gas-phase conversion of Nb(CH3O)5 to Nb(CH3O)4(SiH3) via silylation by Si2H6 with release of SiH3OCH3
functional: ωB97M-V//ωB97X-D3(BJ)
remark: not checked against measurements
heat of reaction ΔH at 298 K: 21.1 kJ mol⁻¹
free enthalpy of reaction Δ_rG at 100 °C and 1 bar: 13.2 kJ mol⁻¹
free enthalpy of reaction Δ_rG at 200 °C and 1 bar: 11.6 kJ mol⁻¹
free enthalpy of reaction Δ_rG at 300 °C and 1 bar: 10.1 kJ mol⁻¹
free enthalpy of reaction Δ_rG at 400 °C and 1 bar: 8.6 kJ mol⁻¹

gas-phase abstraction reaction of SiH2Cl2 with SiCl3 to give SiH2Cl and SiCl4
functional: PW6B95-D3(BJ)//ωB97X-D3(BJ)
heat of reaction ΔH at 298 K: 9.0 kJ mol⁻¹